DFT results

Crystal, Symmetry, Case, Theory, Remark, Result
Ni4CoFe5, -, "slab model of the (110) surface, ~8 Å thick ({310} of the parent tetragonal lattice)", rev-vdW-DF2, -, electronic DOS in a window of about ±0.2 eV centered on the Fermi energy 0.986 states/eV per atom; spin polarization around the Fermi energy -57.64 %; largest on-site spin moment 2.922 μB
monoclinic V3TaN3, "C2/m, monoclinic", -, BEEF-vdW, -, electronic DOS in a window of about ±0.4 eV centered on the Fermi energy 0.626 states/eV per atom
cubic Mg2Ca6O, "Fm-3m, cubic", "substitutional phosphorus impurity at the oxygen site (P_O), sublattice concentration 1/4", r2SCAN+rVV10, -, electronic DOS in a window of about ±0.4 eV centered on the Fermi energy 0.748 states/eV per atom
rhombohedral Co3VZr2, "R-3m, rhombohedral", -, HSE, -, electronic DOS in a window of about ±0.4 eV centered on the Fermi energy 0.578 states/eV per atom
tetragonal BiIn2Ca, "P4/mmm, tetragonal", "neutral calcium-on-bismuth antisite (Ca_Bi), vs. pure elements, 32 atoms/cell", vdW-DF-C09, doubtful: it includes the strain energy of another functional's geometry, formation energy 0.30 eV
rhombohedral Ti2PS2, "R-3m, rhombohedral", -, rVV10, -, volume per atom 18.1 Å³ per atom
orthorhombic Ga5P2Sb3 (010), "Imm2, orthorhombic", 10.3-Å-thick slab, r²SCAN, -, CBM depth below vacuum 4.29 eV
trigonal Nb2CSe2, "P-3m1, trigonal", -, r²SCAN, -, electronic DOS in a window of about ±0.4 eV centered on the Fermi energy 0.226 states/eV per atom
tetragonal zircon VBiO4, "I41/amd, tetragonal", "substitutional ruthenium impurity at the bismuth site (Ru_Bi), sublattice concentration 1/6", GGA-PBEsol, -, M_tot per cell 5 μB; largest on-site spin moment 3.479 μB
hexagonal Al3PtTi2 (10-10), "P63/mmc, hexagonal", 4.5-Å-thick slab, r²SCAN, doubtful: it includes the strain energy of another functional's geometry, surface energy γ 1.75 J m⁻²
TiCu2Al, Fm-3m, "Ta substituting for Ti, 1 in 8", r2SCAN+rVV10, -, electronic DOS in a window of about ±0.4 eV centered on the Fermi energy 0.415 states/eV per atom
rock-salt CdSe, -, "substitutional copper impurity at the cadmium site (Cu_Cd), sublattice concentration 1/16", LDA, doubtful: it includes the strain energy of another functional's geometry, substitution energy 1.21 eV
K2VCl3F, Immm, "(010) surface, 9.8 Å film", LDA+U, not the ground state, magnetic moment 0.43 μ_B/atom
trigonal PdCr2Te6, "P-31m, trigonal", -, r2SCAN+rVV10, -, formation enthalpy -0.34 eV atom⁻¹
hexagonal Sc7P3, "P63mc, hexagonal", "neutral interstitial scandium (Sc_i), 40-atom supercell, Sc-rich conditions", WC, doubtful: it includes the strain energy of another functional's geometry, formation energy 3.00 eV
PbZnCd2SSe3, Pm, -, HSE, -, volume per atom 28.3 Å³ per atom